First-principles data

According to DFT-PBEsol, K$_{4}$CdSb$_{2}$ (R-3m) has a theoretical lowest direct bandgap of 0.908 eV.